First-principles data

PBE0 predicts that interstitial H in monoclinic ZrO2 (P21/c) has a (−1/+1) thermodynamic transition level above the valence band edge of 4.39 eV.

hybrid DFT (HSE06) predicts that interstitial H in BaPdTe (I41md) has a (−1/0) thermodynamic transition level above the valence band edge of 0.02 eV and a (−1/0) thermodynamic transition level below the conduction band edge of 1.06 eV.

hybrid DFT (HSE06) gives Vac_Mg in MgSrGe (Pnma) a (−1/0) thermodynamic transition level above the valence band edge of 0.00 eV, a (−1/0) thermodynamic transition level below the conduction band edge of 0.39 eV, a (−2/−1) thermodynamic transition level above the valence band edge of 0.03 eV and a (−2/−1) thermodynamic transition level below the conduction band edge of 0.36 eV.

hybrid DFT (HSE06) gives Sn_In in TaInSr2O6 (C2/m) a (−1/+1) thermodynamic transition level above the valence band edge of 4.62 eV and a (−1/+1) thermodynamic transition level below the conduction band edge of 1.10 eV.

hybrid DFT (HSE06) predicts that O on N's site in Ba2MgC6O6N6 (R-3) (remark: further charges may be stable) has a (−1/+1) thermodynamic transition level above the valence band edge of 4.32 eV and a (−1/+1) thermodynamic transition level below the conduction band edge of 1.38 eV.

hybrid DFT (HSE06) gives Vac_As in chalcopyrite magnesium silicon arsenide a (−1/0) thermodynamic transition level above the valence band edge of 1.01 eV and a (−1/0) thermodynamic transition level below the conduction band edge of 0.79 eV.

hybrid DFT (HSE06) gives Te vacancy in Ba2YGaTe5 (Cmc21) (site 4a at 0 0.5 0.92) (remark: further charges may be stable) a (0/+2) thermodynamic transition level above the valence band edge of 0.47 eV and a (0/+2) thermodynamic transition level below the conduction band edge of 0.61 eV.

hybrid DFT (HSE06) gives Si_Sb in CuBi2SbO6 (P21/c) (remark: further charges may be stable) a (−1/0) thermodynamic transition level above the valence band edge of 0.55 eV and a (−1/0) thermodynamic transition level below the conduction band edge of 2.32 eV.

DFT (r2SCAN) predicts that a nearest-neighbor Cl_C–Sc_Si pair in 4H-silicon carbide has a (+1/+2) thermodynamic transition level above the valence band edge of 1.75 eV, a (0/+1) thermodynamic transition level above the valence band edge of 2.24 eV, a (−1/0) thermodynamic transition level above the valence band edge of 2.46 eV and a (−2/−1) thermodynamic transition level above the valence band edge of 2.62 eV.

hybrid DFT (HSE06) predicts that Sn on In's site in Li2In2SiSe6 (Cc) (site 4a at 0.02 0.4 0.31) has a (0/+1) thermodynamic transition level above the valence band edge of 1.71 eV, a (0/+1) thermodynamic transition level below the conduction band edge of 0.74 eV, a (−1/0) thermodynamic transition level above the valence band edge of 1.86 eV and a (−1/0) thermodynamic transition level below the conduction band edge of 0.60 eV.

r2SCAN with HSE06 band edges predicts that Cu_i in rutile magnesium fluoride (P42/mnm) has a (−1/0) thermodynamic transition level above the valence band edge of 7.74 eV and a (−1/0) thermodynamic transition level below the conduction band edge of 1.73 eV.

hybrid DFT (HSE06) gives H_i in In2Bi4S9 (P-3c1) a (−1/+1) thermodynamic transition level above the valence band edge of 1.14 eV and a (−1/+1) thermodynamic transition level below the conduction band edge of 0.12 eV.